compound  symmetry  theory  remark  highest phonon wavenumber at q = 0 (without LO–TO splitting) [1/cm]
rhombohedral Ga1 O3 Sc1  R-3c, #167  PBEsol  without LO-TO splitting  650